Calculated properties

compound	theory	hole barrier from the film into the substrate [eV]	electron barrier from the substrate into the film [eV]
P31c Ge3N4(10-10) on P-3m1 CaZn2As2(10-11)	r2SCAN+rVV10 with HSE06 band edges	-2.05	0.560
Fm-3m CaSe(100) on I4/mmm Ca2ZnN2(001)	r2SCAN+rVV10 with HSE06 band edges	-1.42	-0.170
tetragonal ZnSnP2 (110)/cubic La2Hf2O7 (110)	r2SCAN+rVV10 with HSE06 band edges	2.66	-1.53
monoclinic Cs2PaF7 (001)/cubic SrO (100)	r2SCAN+rVV10 with HSE06 band edges	-2.54	-1.46